DFT results

When SrLaPt2Sb2 (strontium lanthanum platinum antimonide) [P6_3/mmc] is calculated with DFT (r2SCAN), the signed distance to the hull of all other phases (positive above) is -6 meV/atom, the cohesive energy (E_coh) is 4.92 eV atom⁻¹ and the DOS at the Fermi level is 0.34 per eV per atom.
We ran r2SCAN+rVV10 on lithium boron nitride [C2/c] and found that its signed distance to the hull of all other phases (positive above) is 18 meV/atom.
When BiTaO4 [C2/c] is calculated with r2SCAN+rVV10, the signed distance to the hull of all other phases (positive above) is 33 meV/atom.
We ran r2SCAN+rVV10 on CeNF [P4/nmm] and found that its signed distance to the hull of all other phases (positive above) is -54 meV/atom.